First-principles data

- Pd$_3$Th (0001) in R$\bar{3}$m, No. 166: RPA, on RPBE's structures adsorption energy of H in the RPA -0.56 eV, adsorption energy of CO in the RPA -0.53 eV, adsorption energy of H less that of CO in the RPA -0.03 eV
- CuPtZn$_2$ (114) in I4/mmm, No. 139: RPA, on RPBE's structures adsorption energy of H in the RPA -0.35 eV
- Al$_2$CuRh (110) in Cmme, No. 67, sites: 1: RPA, on RPBE's structures adsorption energy of H in the RPA -0.38 eV
- ZnTa4S8 in P63/mmc, (0001) surface, sites: 1: RPA, on RPBE's structures adsorption energy of H in the RPA -0.79 eV
- MnPt$_4$ (0001) in R$\bar{3}$m, No. 166, sites: 1: RPA, on RPBE's structures adsorption energy of H in the RPA -0.43 eV
- AlFeMn$_2$ (001) in Imm2, No. 44, sites: 1: RPA, on RPBE's structures adsorption energy of H in the RPA -0.38 eV, adsorption energy of N in the RPA -1.18 eV, adsorption energy of H less that of N in the RPA 0.79 eV
- NiPt$_3$Zn$_4$ (011) in Cmmm, No. 65: RPA, on RPBE's structures adsorption energy of H in the RPA -0.25 eV
- NiIrGe2 in P21/c, (100) surface: RPA, on RPBE's structures adsorption energy of H in the RPA -0.28 eV
- PtSi$_2$ (111) in Fm$\bar{3}$m, No. 225, sites: 2: RPA, on RPBE's structures adsorption energy of H in the RPA -0.29 eV, adsorption energy of CO in the RPA 0.18 eV, adsorption energy of H less that of CO in the RPA -0.47 eV
- BiPtTe (100) in P2$_1$3, No. 198, sites: 1: RPA, on RPBE's structures adsorption energy of H in the RPA -0.29 eV
- CaIn$_2$Pd (111) in Cmcm, No. 63, sites: 1: RPA, on RPBE's structures adsorption energy of H in the RPA 0.02 eV
- MnP-type GePt (011), sites: 1: RPA, on RPBE's structures adsorption energy of H in the RPA -0.22 eV, adsorption energy of CO in the RPA -0.35 eV, adsorption energy of H less that of CO in the RPA 0.13 eV
- CaPt$_2$Sm (001) in Amm2, No. 38: RPA, on RPBE's structures adsorption energy of H in the RPA -0.44 eV, adsorption energy of CO in the RPA -0.81 eV, adsorption energy of H less that of CO in the RPA 0.38 eV
- PdPtSi$_2$ (101) in Pmn2$_1$, No. 31: RPA, on RPBE's structures adsorption energy of H in the RPA -0.66 eV, adsorption energy of CO in the RPA -0.15 eV, adsorption energy of H less that of CO in the RPA -0.51 eV
- NiPt2Cu in P4/mmm, (111) surface, sites: 1: RPA, on RPBE's structures adsorption energy of H in the RPA -0.47 eV
- Mg$_2$Ni$_2$Zn (001) in I4/mmm, No. 139, sites: 2: RPA, on RPBE's structures adsorption energy of H in the RPA -0.17 eV, adsorption energy of CO in the RPA -0.40 eV, adsorption energy of H less that of CO in the RPA 0.24 eV
- AgSn$_2$Y (111) in P4/mmm, No. 123, sites: 1: RPA, on RPBE's structures adsorption energy of H in the RPA 0.07 eV, adsorption energy of CO in the RPA -0.68 eV, adsorption energy of H less that of CO in the RPA 0.75 eV
- AlMgPd (001) in Pnma, No. 62, sites: 2: RPA, on RPBE's structures adsorption energy of H in the RPA -0.27 eV, adsorption energy of CO in the RPA -0.44 eV, adsorption energy of H less that of CO in the RPA 0.17 eV
- NbO (100) in Pm$\bar{3}$m, No. 221, sites: 1: RPA, on RPBE's structures adsorption energy of H in the RPA -0.60 eV
- NiPtSi in P4/nmm, (111) surface, sites: 1: RPA, on RPBE's structures adsorption energy of H in the RPA -0.27 eV
- Ba$_3$O$_7$Ta$_2$ (001) in I4/mmm, No. 139, sites: 1: RPA, on RPBE's structures adsorption energy of H in the RPA -0.35 eV
- AsSiZr (001) in P4/nmm, No. 129, sites: 1: RPA, on RPBE's structures adsorption energy of H in the RPA -0.29 eV
- C$_2$OTi$_6$ (001) in P4$_2$/mnm, No. 136, sites: 1: RPA, on RPBE's structures adsorption energy of H in the RPA -1.12 eV
- ThCr2Si2-type Pd$_2$Sb$_2$Sr (112), sites: 2: RPA, on RPBE's structures adsorption energy of H in the RPA 0.27 eV, adsorption energy of CO in the RPA -0.51 eV, adsorption energy of H less that of CO in the RPA 0.78 eV
- BiCuS (001) in P1, No. 1, sites: 1: RPA, on RPBE's structures (remark: relaxed again to a volume 10% larger than its try's) adsorption energy of H in the RPA 0.35 eV, adsorption energy of Cl in the RPA -0.40 eV, adsorption energy of H less that of Cl in the RPA 0.76 eV
- AuTiW$_2$ (001) in P4/nmm, No. 129, sites: 1: RPA, on RPBE's structures adsorption energy of H in the RPA -0.03 eV
- Al$_3$Ru$_2$ (001) in I4/mmm, No. 139, sites: 2: RPA, on RPBE's structures adsorption energy of H in the RPA 0.00 eV, adsorption energy of CO in the RPA -0.34 eV, adsorption energy of H less that of CO in the RPA 0.33 eV
- Co$_2$P (111) in Fm$\bar{3}$m, No. 225, sites: 1: RPA, on RPBE's structures adsorption energy of H in the RPA 0.24 eV, adsorption energy of OH in the RPA 0.21 eV, adsorption energy of H less that of OH in the RPA 0.04 eV
- KNiPtGe2 in F222, (001) surface, sites: 1: RPA, on RPBE's structures (remark: relaxed again to a b axis 7% longer than its try's) adsorption energy of H in the RPA 0.28 eV, adsorption energy of CO in the RPA -0.03 eV, adsorption energy of H less that of CO in the RPA 0.31 eV
- AuLi$_2$Pd (110) in Fm$\bar{3}$m, No. 225, sites: 2: RPA, on RPBE's structures (remark: relaxed again to a volume 8% larger than its try's) adsorption energy of H in the RPA -0.37 eV
- As$_5$Ni$_2$Pt$_2$ (0001) in P$\bar{6}$m2, No. 187, sites: 1: RPA, on RPBE's structures adsorption energy of H in the RPA -0.13 eV
- CoP (011) in Pnma, No. 62, sites: 1: RPA, on RPBE's structures adsorption energy of H in the RPA -0.14 eV, adsorption energy of CO in the RPA -0.61 eV, adsorption energy of H less that of CO in the RPA 0.47 eV